Simulation summary

pyrite-type FeTe2 (No. 205), (001) surface, 6.2 Å film by PBEsol => E_vac − E_CBM 4.60 eV
PbCd4S3Se2 (No. 12), Zn substituting for Cd (next to 3 S and 3 Se), 1 in 12 by mBEEF (remark: doubtful: it includes the strain energy of another functional's geometry) => ΔE_sub 0.21 eV
RbAgS3 (No. 15), (001) surface, 3.5 Å film by PET-OMat-S (machine-learned potential) => surface energy σ 0.10 J/m^2
Y2IrGa3 (No. 194) by HSE06 => density of electronic states g(E) within roughly 0.4 eV on either side of the Fermi level 0.229 states/eV per atom
Nb4AlC2 (No. 63) by HISS => density of electronic states g(E) within roughly 0.4 eV on either side of the Fermi level 0.309 states/eV per atom
elpasolite Rb2NaCrF6, (110) surface, 5.9 Å film by r2SCAN+rVV10 => valence band maximum below the vacuum level 5.18 eV
ScInAl6N8 (No. 156), neutral Al vacancy (site 3 of 6), 48-atom cell by r²SCAN => total spin moment ms of the cell 3 μ_B, highest spin moment of any atom 0.572 μ_B
Ga2Al4As3Sb3 (No. 6), neutral As vacancy (site 2 of 3), 24-atom cell by r2SCANh (remark: doubtful) => total spin moment ms of the cell 0.000 μ_B, highest spin moment of any atom 0.000 μ_B
AgNCO (No. 11), 2D sheet, 1 layer by GAM => E_vac − E_CBM 4.19 eV
InAl2NAs2 (Cm), (010) surface, 7.5 Å film by PBEsol => surface energy σ 0.55 J/m^2
ZrSn3Se8 (P2/m), Al substituting for Sn (site 1 of 2), 1 in 9 by PET-MAD-S 1.6 (machine-learned potential) (remark: doubtful: it includes the strain energy of another functional's geometry) => ΔE_sub -0.65 eV
hexagonal Pm2O3, neutral O vacancy (6-fold site), 30-atom cell by HSE06 (remark: 4f levels left out) => calculated widest gap in the density of states around EF 3.262 eV, calculated occupied-unoccupied gap 1.645 eV